DFT-r2SCAN run on Ru2RhGa3 (Cmmm, no. 65) finished: imaginary part of the dielectric constant due to interband transitions at 0.5 eV = 45, imaginary part of the dielectric constant due to interband transitions at 0.75 eV = 20, imaginary part of the dielectric constant due to interband transitions at 1 eV = 13, imaginary part of the dielectric constant due to interband transitions at 1.25 eV = 8.8, imaginary part of the dielectric constant due to interband transitions at 1.5 eV = 7.0, imaginary part of the dielectric constant due to interband transitions at 2 eV = 9.1
DFT-r2SCAN run on ScZnAl (P63/mmc, no. 194) finished: imaginary part of the dielectric constant due to interband transitions at 0.5 eV = 21, imaginary part of the dielectric constant due to interband transitions at 0.75 eV = 20, imaginary part of the dielectric constant due to interband transitions at 1 eV = 20, imaginary part of the dielectric constant due to interband transitions at 1.25 eV = 22, imaginary part of the dielectric constant due to interband transitions at 1.5 eV = 22, imaginary part of the dielectric constant due to interband transitions at 2 eV = 13
DFT-r2SCAN run on MoNiB (P21/m) finished: imaginary part of the dielectric constant due to interband transitions at 0.5 eV = 79, imaginary part of the dielectric constant due to interband transitions at 0.75 eV = 52, imaginary part of the dielectric constant due to interband transitions at 1 eV = 40, imaginary part of the dielectric constant due to interband transitions at 1.25 eV = 35, imaginary part of the dielectric constant due to interband transitions at 1.5 eV = 33, imaginary part of the dielectric constant due to interband transitions at 2 eV = 31
DFT-r2SCAN run on CuAgSn (Immm, no. 71) finished: imaginary part of the dielectric constant due to interband transitions at 3 eV = 9.1, imaginary part of the dielectric constant due to interband transitions at 5 eV = 4.9